Compound; Symmetry; Theory; Result
KLiMgO2; C2/m; HSE; "unit-cell edge length a 10.82 Å; b 3.352 Å; c-axis lattice parameter 8.276 Å; mass per unit volume 2.613 g/cc; average nearest-neighbor distance ⟨dNN⟩ 2.129 Å; lattice angle β of the conventional cell 119.9 °"
orthorhombic Ga7AsSb6; Imm2; r²SCAN; "unit-cell edge length a 4.297 Å; b 30.04 Å; c-axis lattice parameter 6.054 Å"